DFT results

Crystal & Symmetry & Theory & Result & experiment \\
\hline
W2SnMnLi4O12 & #1 & HSE & calculated SOC-corrected band gap 2.80 eV & - \\
Ni7Fe2 & #162 & r²SCAN & calculated bandgap energy 0.00 eV & - \\
Cu5Fe & #12 & r²SCAN & plasma frequency 4.35 eV; r.m.s. Fermi speed 4.19 ×10⁵ m/s; ρ_0λ product 11.8 ×10⁻¹⁶ Ω m²; min. plasma freq. 3.46 eV; ħω_p (max) 5.26 eV; resistivity–mean free path product along the best axis 7.38 ×10⁻¹⁶ Ω m² & - \\
PtTe2S6 & #12 & r2SCAN+SOC & magnitude of the valence-band spin splitting 0.00 meV; coefficient α of the SOC-induced valence-band spin splitting 0.00 eV Å; conduction band spin-splitting energy 0.00 meV; spin-splitting coefficient α for conduction electrons 0.00 eV Å & - \\
ordered Mg0.25Zn0.75Se & #121 & r²SCAN & m_e* in the ab plane 0.16 m₀; electron effective mass along c 0.16 m₀ & - \\
Ag3Sc2Y3 & #71 & r²SCAN & ε_2^inter(3 eV) 6.5; ε_2^inter(5 eV) 4.7 & - \\
Pt4Pd4Fe & #139 & r²SCAN & DOS at the Fermi level (SOC included) 0.78 per eV per atom & - \\
Sn4Rh3NiLa2 & #115 & r²SCAN & electric field gradient V_zz at La 4.37 ×10²¹ V/m²; EFG asymmetry parameter η at the La site 0.31; size of the La NMR quadrupolar coupling C_Q 21.8 MHz; La NQR frequency ν_NQR (highest line) 4.62 MHz; electric field gradient V_zz at Ni 1.14 ×10²¹ V/m²; EFG asymmetry parameter η at the Ni site 0.00 & - \\
PdF2 & #152 & r²SCAN & enthalpy of formation -1.33 eV atom⁻¹ & PdF2 (phase not stated): formation enthalpy -112 kcal/mol, or -1.62 eV/atom (298 K) \\
ULaO4 & #166 & HSE & calculated lowest direct bandgap 2.95 eV & - \\
Ag2MgSrGe & #44 & r²SCAN & free-carrier plasma energy without interband screening 4.45 eV; smallest principal value of unscreened ħω_p 3.12 eV; lowest bulk plasmon energy 9.44 eV; plasmonic FOM (−Re ε/Im ε) at 633 nm 0.05; solar absorptance at zero transmittance 45 %; visible transmittance T_vis at a film thickness of 10 nm 30 % & - \\
FeNbTe2 & Pmna & r2SCAN+rVV10 & Fe 3d orbital occupancy per atom 6.8; Fe 3d-band center vs. E_F (occupied states) -2.82 eV; Nb 4d orbital occupancy per atom 4.4; Nb 4d-band center vs. E_F (occupied states) -2.55 eV; Te 5s orbital occupancy per atom 1.8; Te 5s-band center vs. E_F (occupied states) -11.80 eV & - \\